Calculated properties

CoFe [R-3m], (11-20) surface, 5.1 Å film
functional: PBE
mean nearest-neighbor separation: 2.422 Å
slab thickness between the outermost nuclei: 3.768 Å
separation of the closest pair of atoms: 2.403 Å

monoclinic ordered Al0.25Ga0.75As (010) surface [Cm], 6.0 Å thick film
functional: LDA
mean nearest-neighbor separation: 2.420 Å
slab thickness between the outermost nuclei: 4.413 Å
separation of the closest pair of atoms: 2.396 Å

orthorhombic NbIrSi (001) surface [Pnma], 10.9 Å thick film
functional: PBEsol
mean nearest-neighbor separation: 2.470 Å
slab thickness between the outermost nuclei: 9.361 Å
separation of the closest pair of atoms: 2.358 Å

cubic Ba2ZnMoO6 (110) surface [Fm-3m], 11.6 Å thick film
functional: PBE
mean nearest-neighbor separation: 2.099 Å
slab thickness between the outermost nuclei: 11.21 Å
separation of the closest pair of atoms: 1.776 Å

hexagonal KHgAs (11-20) surface [P63/mmc], 4.5 Å thick film
functional: r²SCAN
mean nearest-neighbor separation: 2.749 Å
slab thickness between the outermost nuclei: 4.154 Å
separation of the closest pair of atoms: 2.496 Å

orthorhombic ScVGe4 (110) surface [F222], 4.4 Å thick film
functional: PBE
mean nearest-neighbor separation: 2.605 Å
slab thickness between the outermost nuclei: 2.789 Å
separation of the closest pair of atoms: 2.568 Å

orthorhombic HfPdSi (001) surface [Pnma], 11.4 Å thick film
functional: PBE
mean nearest-neighbor separation: 2.578 Å
slab thickness between the outermost nuclei: 9.985 Å
separation of the closest pair of atoms: 2.468 Å

tetragonal dimanganese antimonide (Mn2Sb) [P4/nmm], (100) facet, 9.7 Å thick film
functional: PBEsol
remark: not the ground state
mean nearest-neighbor separation: 2.507 Å
slab thickness between the outermost nuclei: 7.844 Å
separation of the closest pair of atoms: 2.347 Å

monoclinic AlPb (100) surface [C2/m], 21.1 Å thick film
functional: PBEsol
mean nearest-neighbor separation: 2.967 Å
slab thickness between the outermost nuclei: 18.77 Å
separation of the closest pair of atoms: 2.774 Å

hcp Ni [P63/mmc], (10-10) surface, 8.5 Å film
functional: PBEsol
mean nearest-neighbor separation: 2.399 Å
slab thickness between the outermost nuclei: 6.826 Å
separation of the closest pair of atoms: 2.377 Å

monoclinic BiSbTe3 [P21/m], isolated sheet, 1L nanosheet
functional: PBE+D3(BJ)
mean nearest-neighbor separation: 3.024 Å
out-of-plane distance between the outermost atoms: 7.509 Å
lattice parameter along the a axis: 4.285 Å
lattice parameter b: 7.439 Å

rhombohedral NbSSe [R3m], isolated sheet, 1L nanosheet
functional: PBE+D3(BJ)
mean nearest-neighbor separation: 2.512 Å
out-of-plane distance between the outermost atoms: 3.244 Å
lattice parameter along the a axis: 3.374 Å

epsilon-tantalum nitride (10-11) surface [P-62m], 9.7 Å thick film
functional: PBEsol
mean nearest-neighbor separation: 2.043 Å
slab thickness between the outermost nuclei: 9.013 Å
separation of the closest pair of atoms: 1.978 Å

In3PAsSb, (100) film, about 9 Å thick ({100} on the underlying tetragonal axes), with Bi for the outermost As
functional: PBE
mean nearest-neighbor separation: 2.669 Å
out-of-plane distance between the outermost atoms: 8.159 Å
substituent–host nearest-neighbor distance in the film: 2.875 Å

Nb [Im-3m], (110) surface, 11.7 Å film
functional: PBE
mean nearest-neighbor separation: 2.800 Å
slab thickness between the outermost nuclei: 9.153 Å
separation of the closest pair of atoms: 2.784 Å

rhombohedral ordered ZnSe0.5Te0.5 (11-20) surface [R3m], 6.3 Å thick film
functional: PBE
mean nearest-neighbor separation: 2.486 Å
slab thickness between the outermost nuclei: 4.742 Å
separation of the closest pair of atoms: 2.414 Å

Zr3CN, (0001)-oriented slab, approximately 10 Å thick, with Si on the outermost C sites
functional: PBEsol
mean nearest-neighbor separation: 2.268 Å
out-of-plane distance between the outermost atoms: 11.25 Å
substituent–host nearest-neighbor distance in the film: 2.640 Å

FeCoNiAl [P4mm], (110) surface, 6.1 Å film
functional: PBEsol
mean nearest-neighbor separation: 2.387 Å
slab thickness between the outermost nuclei: 4.355 Å
separation of the closest pair of atoms: 2.311 Å

monoclinic ordered Hf0.5Zr0.5O2 (010) surface [Pc], 5.0 Å thick film
functional: PBEsol
mean nearest-neighbor separation: 1.997 Å
slab thickness between the outermost nuclei: 4.196 Å
separation of the closest pair of atoms: 1.938 Å

tetragonal ordered Zr0.5Ti0.5N (110) surface [P4/mmm], 8.9 Å thick film
functional: PBE
mean nearest-neighbor separation: 2.128 Å
slab thickness between the outermost nuclei: 6.830 Å
separation of the closest pair of atoms: 2.009 Å

BiSbI3Br3, isolated sheet
functional: PBE
mean nearest-neighbor separation: 2.931 Å
out-of-plane distance between the outermost atoms: 3.753 Å
lattice parameter along the a axis: 7.508 Å
lattice parameter b: 7.516 Å
avg. distance from I to its 2 NNs: 3.076 Å
avg. distance from Br to its 2 NNs: 2.892 Å

rock-salt InN [Fm-3m], (001) surface, 11.6 Å film
functional: PBEsol
mean nearest-neighbor separation: 2.309 Å
slab thickness between the outermost nuclei: 9.275 Å
separation of the closest pair of atoms: 2.302 Å

Mo [Im-3m], (111) surface, 10.0 Å film
functional: PBE
mean nearest-neighbor separation: 2.589 Å
slab thickness between the outermost nuclei: 8.598 Å
separation of the closest pair of atoms: 2.467 Å

trigonal TiMoN2 (10-10) surface [P-3m1], 9.8 Å thick film
functional: PBEsol
mean nearest-neighbor separation: 2.073 Å
slab thickness between the outermost nuclei: 8.586 Å
separation of the closest pair of atoms: 1.965 Å